Formula; Symmetry; Case; Theory; Remark; Result
hydroxylated α-cristobalite SiO2(101) (single silanols, 4.9 OH/nm²); -; band of the O-H stretch of OH bonded to Si (one mode per cell) at the reacting site before the step O-SiMe3* + AlMe2(OiPr) → O-AlMe(OiPr)* + SiMe4 (earlier: SiMe3(NMe2) binds at O-H and loses NMe2 as HNMe2), simulation cell of 1.6 nm²; rev-vdW-DF2; -; avg. bond length (stretching bonds) 0.974 angstrom
rutile GeO2; -; Al_Ge-N_O associate, C1 geometry, q = +4; RPBE at r2SCAN's lattice; "the defect has a further local mode, which wasn't calculated; further local modes may be missing"; "⟨d(N–O)⟩ over 2 O neighbors of the defect N 1.281 angstrom; ⟨d(Al–O)⟩ over 3 O neighbors of the defect Al 1.748 angstrom"
clean Cu(111); -; "N atom (bonded to 2 C and Ti; N-C 1.45 Å, N-Ti 1.94 Å) of intact adsorbed Ti(NMe2)4, at a coverage of 0.67/nm²"; RPBE ΔSCF on r2SCAN+rVV10 geometries; "its lab check passed, but had no case like this; the hole is probably overscreened in this small cell; a charge-transfer final state, so the main line may lie higher"; N 1s binding energy (referenced to the Fermi level, calibrated to one measured line) 398.16 eV
hexagonal NbSi2; P6_222; Mg diffusion by exchange with a vacancy, substitutional on the Si site, paired with V_Si; DFT (r2SCAN); not checked against measurements; impurity–vacancy binding energy (positive if attractive) 0.16 eV
monoclinic ZrO2; -; Ru_Zr center, charge -1, spin 1/2, about C1 symmetry, nucleus: O with 3 Zr at 2.13 to 2.28 Å and 1 Ru at 2.23 Å, 2.23 Å from the atom with the most spin; hybrid DFT (HSE06); -; "smallest-magnitude principal value of the ¹⁷O hyperfine tensor -2.47 MHz; intermediate-magnitude principal value of the ¹⁷O hyperfine tensor -3.44 MHz; largest-magnitude principal value of the ¹⁷O hyperfine tensor -9.12 MHz; core correction A_1c to the ¹⁷O Fermi-contact hyperfine coupling 0.53 MHz"
gas-phase protolysis Rh(CH2CHCH2)3 + CH3C(O)OH → Rh(CH2CHCH2)2(CH3C(O)O) + CH3CHCH2; -; -; transition-state theory with Eckart tunneling on PBE0-D3(BJ)//ωB97X-D3(BJ); "the same calculation in ωB97M-V missed its lab check on rates; part of the path wasn't followed, so the barrier may be higher"; "log10 rate constant (cm3 molecule-1 s-1, 100 °C, high-P limit) -22.2; log10 rate constant (cm3 molecule-1 s-1, 200 °C, high-P limit) -20.9; log10 rate constant (cm3 molecule-1 s-1, 300 °C, high-P limit) -19.9; log10 rate constant (cm3 molecule-1 s-1, 400 °C, high-P limit) -19.2"
hydrogen-terminated silicon (100)-(2×1) with singly capped dimer atoms, modified by adding 5.1 × 10¹⁴ cm⁻² of HCl; -; recoil ejection of SiH3 from the surface, COM kick to SiH3 along the outward normal, 1 Si-Si bond to slab, group's Si at depth 2.39 Å from topmost atom, A_cell = 1.18 nm², T = 0 K; RPBE on r2SCAN geometries; the same calculation in r2SCAN missed its lab check on differences between elements' cohesive energies; frozen-geometry removal energy E_rem of neutral SiH3 2.27 eV
fluorinated (-111) face of monoclinic-phase HfO2 carrying 18.3 fluorine atoms per square nanometer; -; "C atom (bonded to 3 H and C; one of 4 alike) of intact adsorbed SiH3(NiPr2), at a coverage of 0.76/nm²"; PBEsol ΔSCF on r2SCAN+rVV10 geometries; "its lab check passed, but had no case like this; the surface is metastable, as it has a lower form; a bond of the surface opens"; BE(C 1s) relative to E_vac of the surface prior to adsorption (single-line experimental calibration) 290.07 eV
InN; -; B_In center, q = +1, S = 1/2, B displaced from the lattice site; PBEsol (partly with r2SCAN force constants) + T-matrix; "not checked against measurements; the defect's scattering is probably a little low; a charged defect's resonance can depend on the cell's size; leaves out scattering by the defect's spin or reorientation; from a small supercell, whose images affect the defect strongly; the host's gap nearly or wholly closes in this functional; sensitive to a small gap between the defect's levels"; frequency of the lowest phonon-scattering resonance, sharp or broad, determined from scattering phase shifts 4.5 THz
F-covered 4H-SiC(000-1) with one adatom bound to each topmost C; -; etch step (*Si)3CF + HF(g) → (*Si)2CHF + *SiF (HF breaking the C-Si back bond), in-plane cell area of 0.98 nm²; r2SCAN+rVV10; "on the hexagonally stacked one of this polytype's two terraces; other bonds change too; charges from the smooth valence density"; "Bader charge of the reacting Si atom at the transition state 2.70 e; Bader charge of the reacting C atom at the transition state -1.29 e; Bader charge of the reacting F atom at the transition state -0.76 e; Bader charge of the reacting H atom at the transition state 0.34 e"
In-Ga-Zn oxide (amorphous, 1:3:2 metal atomic ratio); -; "O atom (bonded to 2 In, 1 Ga and 1 Zn; to 2 In and 1 Ga without the defect; 3.34 Å from the defect) at an O vacancy (charge 0; the missing O was bonded to 1 In and 2 Ga; nearest metals Ga at 1.6 Å, Ga at 1.8 Å, In at 2.5 Å, Ga at 3.0 Å and Zn at 3.2 Å)"; DFT (r2SCAN); "such values missed their lab check; a learned potential made the glass"; "¹⁷O quadrupolar coupling constant C_Q 3.87 MHz; asymmetry parameter of the nuclear quadrupole interaction 0.40"
wurtzite AlN; P63mc; O on N's site next to Ti on Al's site, charge 0, spin 1, about Cs symmetry, nucleus: Ti with 3 N at 2.06 to 2.14 Å and 1 O at 2.16 Å, part of the defect and with the most spin; DD-PBE0 on HSE06 geometries; not checked against measurements; ⁴⁷Ti quadrupolar coupling constant -11.5 MHz
reaction Hf(MeCp)2(NH)* → Hf(MeCp)2* + NH* on Hf/N-terminated HfN(100); -; -; harmonic transition-state theory on rev-vdW-DF2; "this method missed its lab check on barriers; an adsorbate's ring lies on the surface, and has nearly left its metal; the barrier may be far too high, as the path may not begin at the reactant's lowest pose"; "log10 of the forward rate constant in s⁻¹ at 200 °C -10.8; log10 of the forward rate constant in s⁻¹ at 300 °C -6.6; log10 of the forward rate constant in s⁻¹ at 400 °C -3.7"
β-Si3N4(0001) with 6.0 NH2 and 6.0 NH per nm²; -; "band of the Si-N stretch of NH2 bonded to Si (mixed with the motion of the slab's own bonds; one mode per cell) at the reacting site before the step N-H* + B2H6 → N-B2H5* + H2, 1.5 nm² cell"; rev-vdW-DF2; such values missed their lab check in r2SCAN+rVV10; harmonic vibrational frequency 815 cm-1
interstitial C near SiO2 on the (0001) and (000-1) faces of 4H-SiC; -; 4.5 Å inside the a-SiO2 layer, measured from interface 2 with the C-face (000-1) of 4H-SiC, charge +2: bonded to 1 O + 1 Si, charge -2: bonded to 1 O + 2 Si; TASK; "one site in one model; includes a wider rearrangement of the stack; not converged with the cell's size; the same calculation in HSE06 missed its lab check"; effective electron correlation energy, U_eff, of the defect in charge state +1 0.35 eV
gas-phase dissociative electron attachment e⁻ + Hf(NiPr2)(OMe)3 → Hf(NiPr2)(OMe)2 + OCH3⁻; -; -; r2SCAN-D4//ωB97X-D3(BJ); not checked against measurements; 0 K thermochemical limit for the reaction 3.51 eV
α-Al2O3; R-3c; Cl_O-La_Al associate, charge 0, spin 1/2, about C1 symmetry, nucleus: Al with 6 O at 1.80 to 2.03 Å, 4.9 Å from the atom with the most spin; hybrid DFT (HSE06); this charge is never the stable one; "²⁷Al nuclear quadrupole coupling constant (NQCC) -6.13 MHz; nuclear quadrupole coupling asymmetry η 0.75; atomic spin population (Voronoi partitioning) 0.008 electrons; net s-electron spin within the atom's projector augmented-wave sphere 0.004 electrons; p-projected spin magnetization within the atom's PAW sphere 0.002 electrons; d-projected spin magnetization within the atom's PAW sphere 0.001 electrons"
GaN:Sn (P63mc, [Sn] = 1.2×10²¹ cm⁻³, 2.78% of N sites); -; periodic neutral impurities, r2SCAN lattice of the undoped host, spin-orbit coupling neglected; HSE06 on r2SCAN geometries; not checked against measurements; "calculated mean energy of the third-lowest majority-spin Sn p level in the gap (above the valence band edge) 1.79 eV; calculated bottom of the third-lowest majority-spin Sn p level in the gap (above the valence band edge) 1.71 eV; calculated top of the third-lowest majority-spin Sn p level in the gap (above the valence band edge) 1.92 eV; filling of the third-lowest majority-spin Sn p level in the gap 100 %; share on Sn of the third-lowest majority-spin Sn p level in the gap 35 %"
Mo(111) surface reaction step Al(CH3)3(s) + MoO2I2(s) → Al(CH3)3I(s) + MoO2I(s), with (s) denoting an adsorbed surface species; -; -; r2SCAN+rVV10//rev-vdW-DF2; "the same calculation in rev-vdW-DF2 missed its lab check; a bond is so stretched that an adsorbate may be little more than its pieces; the barrier may be far too high, as the path may not begin at the reactant's lowest pose; only an estimate, as no saddle converged; further bonds break past the saddle"; transition-state energy relative to the separately adsorbed reactants 3.49 eV
reaction Ru(C6H6)(chd)* + O* → Ru(chd)* + cyclo[CH(O)CHCHCHCHCH]* on Ru(0001) precovered with 5.0 O per nm²; -; 1.59 nm² cell, chd: 1,3-cyclohexadiene; r2SCAN+rVV10//rev-vdW-DF2; "the same calculation in rev-vdW-DF2 missed its lab check on clean surfaces' barriers; only an estimate, as no saddle converged"; transition-state energy relative to the separately adsorbed reactants 1.21 eV
orthorhombic (Pca2_1) HfO2(001) ferroelectric capacitor with Ti-terminated TiN(111) electrodes at zero bias; -; 8 cation planes thick, rock-salt TiN strained to fit the film, abrupt single-domain model, polarization counted from cubic fluorite, with 1/2 O added for each outermost cation at its top interface, polarized away from the top interface, at the interface that the polarization points toward; r2SCAN+rVV10; not checked against measurements; "number of contacts per unit area between film O and electrode Ti atoms 12.7 per nm²; min. contact length (film O to electrode Ti) 1.97 angstrom; average contact length d_avg from oxygen in the film to titanium in the electrode 2.12 angstrom; number of contacts per unit area between film Hf and electrode Ti atoms 28.0 per nm²; min. contact length (film Hf to electrode Ti) 2.84 angstrom; average contact length d_avg from hafnium in the film to titanium in the electrode 3.29 angstrom"
wurtzite ZnO; P63mc; Te on O's site, in its lowest form at each charge; hybrid DFT (HSE06); not checked against measurements; "change in defect formation energy at -1.5% volumetric strain under hydrostatic deformation, charge state 0 298 meV; change in defect formation energy at +1.5% volumetric strain under hydrostatic deformation, charge state 0 -290 meV; formation enthalpy change of the defect in charge state 0 with -2% equibiaxial strain in the (001) plane 397 meV; formation enthalpy change of the defect in charge state 0 with +2% equibiaxial strain in the (001) plane -422 meV; formation energy change ΔE_form of the defect in charge state 0 (uniaxial stress ∥ [100], -1% strain) 56 meV; formation energy change ΔE_form of the defect in charge state 0 (uniaxial stress ∥ [100], +1% strain) -59 meV"
HfC; Fm-3m; Re migration by the interstitial mechanism; RPBE on r2SCAN geometries; not checked against measurements; "barrier to long-range 3D migration 0.54 eV; solution energy at the highest saddle point, relative to bulk Re 10.15 eV"
solid Al2(C5H10N)2(Me)4 (C5H10N has SMILES [NH-]C1CCCC1); -; molecular crystal, P41212, Z = 4 (primitive cell); rev-vdW-DF2; -; "mean Al–C bond distance 1.979 angstrom; mean Al–N bond distance 1.969 angstrom; shortest C···H contact between neighbouring molecules 2.61 angstrom; smallest intermolecular H–H separation 2.15 angstrom; shortest N···C contact between neighbouring molecules 3.64 angstrom"
hexagonal La2O3; -; Al_La-N_O associate, charge 0, spin 1/2, on the O site with 6 La at a mean 2.73 Å, about Cs symmetry, nucleus: O with 1 Al at 1.80 Å and 3 La at 2.55 to 2.66 Å, 3.2 Å from the atom with the most spin, mean of 2 alike; hybrid DFT (HSE06); this charge is never the stable one; "smallest-magnitude principal value of the ¹⁷O hyperfine tensor -1.40 MHz; intermediate-magnitude principal value of the ¹⁷O hyperfine tensor -1.52 MHz; largest-magnitude principal value of the ¹⁷O hyperfine tensor -10.3 MHz; core correction A_1c to the ¹⁷O Fermi-contact hyperfine coupling 2.31 MHz"
c-CH2CH2CH2CHCHCH/Pt(111); -; -; RPBE//rev-vdW-DF2; the same calculation in rev-vdW-DF2 missed its lab check; energy of formation from CH4(g) and H2(g) 6.15 eV
aqueous Si(OH)3-F + H2O reaction (Si-F cleavage); -; associative reaction in pure water with 2 more waters included explicitly; ωB97M-V/SMD//B3LYP-D4; this method missed its lab check; "electronic energy of the entrance-channel complex relative to the separated-reactant asymptote -48.4 kJ mol⁻¹; TS1 electronic energy relative to the free reactants (Si-O bond forms) -24.1 kJ mol⁻¹; electronic energy of adduct IM1 with respect to the separated reactants -32.0 kJ mol⁻¹; ΔE(TS2, 2 H transfers) relative to separated reactants 0.6 kJ mol⁻¹; relative electronic energy of the second intermediate (adduct, separated reactants set to zero) -1.5 kJ mol⁻¹; TS3 ΔE_el vs. isolated reactants (Si-F breaking, 2 H transfers) 16.5 kJ mol⁻¹"
Rh(CH2CHCH2)3(ads) → Rh(CH2CHCH2)2(CH2CHCH)(ads) + H(ads) on Rh(211) at a CH2CHCH2 precoverage of 2.2 nm⁻²; -; A = 1.78 nm²; harmonic transition-state theory on optB88-vdW//rev-vdW-DF2; "the same calculation in rev-vdW-DF2 missed its lab check on clean surfaces' barriers; may be too fast, as any rise to the separated fragments isn't counted"; "log10 of the forward rate constant in s⁻¹ at 200 °C 10.8; log10 of the forward rate constant in s⁻¹ at 300 °C 11.2; log10 of the forward rate constant in s⁻¹ at 400 °C 11.5; common logarithm of the reaction probability per surface collision from the gas phase at 300 °C, layer blocking not included 0.0"
gaseous Sn(CH2SiMe3)Cl3; -; name: trichloro(trimethylsilylmethyl)tin; binary-encounter-Bethe (BEB) theory on G0W0 levels//ωB97X-D3(BJ); not checked against measurements; "total electron ionization cross section at 12 eV 0.372 Å²; total electron ionization cross section at 15 eV 3.78 Å²; total electron ionization cross section at 20 eV 11.1 Å²; total electron ionization cross section at 30 eV 21.0 Å²; total electron ionization cross section at 50 eV 28.3 Å²; total electron ionization cross section at 70 eV 29.3 Å²"
decomposition of surface-bound Al(C2H5)Cl to surface-bound AlCl and C2H5 on aluminum-terminated Ni2Al3(10-11); -; -; RPBE//rev-vdW-DF2; the barrier may be too low, as DFT didn't follow the whole path; E_a from the adsorbed reactant 0.44 eV
bare β-Mo2N(001); -; ordered monolayer of the phosphonic acid C12H27O3P (R-PO(OH)2 → RPO3H* + ½ H2, R = dodecyl), packing density 3.69 molecules/nm², 2 per supercell; optB88-vdW on rev-vdW-DF2 geometries; "not checked against measurements; r2SCAN+rVV10's magnetism here may be an artefact; noisy by about 0.05 eV"; φ (uncoated substrate) 4.15 eV
diffusion of the Si self-interstitial along the coincidence interface of tetragonal WSi2(110) with Si-terminated 3C-SiC(111); -; matched at 4:9 surface cells, rotated by 0.2°, SiC strained by -1.7% and -2.5%; RPBE; "the same calculation in r2SCAN missed its lab check; an idealized interface"; migration barrier in the easiest direction minus the bulk's, plus the segregation energy -2.79 eV